Computed values

TASK run on ScSe2 (C2/m), (001) surface, 20.9 Å film finished: conduction band minimum below the vacuum level = 3.99 eV
PBEsol run on orthorhombic MnSbS₂Cl (Pnma), (010)-oriented surface, 7.5 Å film (remark: not the ground state) finished: conduction band minimum below the vacuum level = 4.30 eV
r2SCAN run on orthorhombic Au₂KRb (Amm2), (010)-oriented surface, 4.7 Å film finished: conduction band minimum below the vacuum level = 1.44 eV
r2SCAN run on cubic AuSr₂Sb (Fm3̄m), (110)-oriented surface, 5.5 Å film finished: conduction band minimum below the vacuum level = 2.60 eV
HSE06+D3 run on PH4I (P4/nmm), sheet, 1 layer finished: conduction band minimum below the vacuum level = 1.93 eV
PBEsol run on BaS3 (Aea2), (010) surface, 8.6 Å film finished: conduction band minimum below the vacuum level = 3.30 eV
PBEsol run on tetragonal MnSr₂O₃F (P4/nmm), (100)-oriented surface, 3.8 Å film (remark: not the ground state) finished: conduction band minimum below the vacuum level = 3.29 eV
r2SCAN run on MgCd2S3 (P-3m1), (10-10) surface, 6.5 Å film finished: conduction band minimum below the vacuum level = 3.94 eV
HSE06 run on monoclinic HfTe₂Cl₂ (C2/m), (001)-oriented surface, 12.9 Å film finished: conduction band minimum below the vacuum level = 4.48 eV
HSE12 run on AgSbS2 (P2/c), (100) surface, 9.8 Å film finished: conduction band minimum below the vacuum level = 3.76 eV
r²SCAN+SOC run on monoclinic Pb₇Se₆Te (C2/m), (100)-oriented surface, 13.6 Å film finished: conduction band minimum below the vacuum level = 3.95 eV
optB88-vdW run on MgCd2Hg2Te5 (Imm2), (010) surface, 6.9 Å film finished: conduction band minimum below the vacuum level = 3.94 eV
WC run on Mo₄TeSe₂S₅, two-dimensional crystal (remark: doubtful) finished: conduction band minimum below the vacuum level = 3.80 eV
WC run on Sc2S3 (C2/c), (010) surface, 16.3 Å film finished: conduction band minimum below the vacuum level = 4.43 eV
SCAN run on monoclinic AlGa₂P₂Sb (Cm), (010)-oriented surface, 8.0 Å film finished: conduction band minimum below the vacuum level = 4.11 eV
HISS+SOC run on monoclinic GaIn₃Sc₂N₆ (C2/m), (100)-oriented surface, 9.6 Å film finished: conduction band minimum below the vacuum level = 3.95 eV
HSE06 run on KRuO3 (P21/c), (010) surface, 8.2 Å film finished: conduction band minimum below the vacuum level = 3.15 eV
r2SCAN run on Li2PtH6 (Fm-3m), (111) surface, 3.8 Å film finished: conduction band minimum below the vacuum level = 2.24 eV
HSE06 run on AuAsO4 (I-4), (100) surface, 12.1 Å film finished: conduction band minimum below the vacuum level = 5.68 eV
LDA run on Hf2Zr3Se10 (C2/m), sheet, 1 layer finished: conduction band minimum below the vacuum level = 5.37 eV
HSE12 run on Tl2MnSnCl6 (R-3), (11-20) surface, 11.1 Å film (remark: not the ground state) finished: conduction band minimum below the vacuum level = 2.82 eV
PBEsol run on GaAl4P4As (Imm2), (010) surface, 9.7 Å film finished: conduction band minimum below the vacuum level = 4.64 eV
r2SCAN run on CsScCdCl6 (P312), (11-20) surface, 13.3 Å film finished: conduction band minimum below the vacuum level = 3.76 eV
LDA run on ScBr3 (R-3), sheet, 2 layers finished: conduction band minimum below the vacuum level = 4.62 eV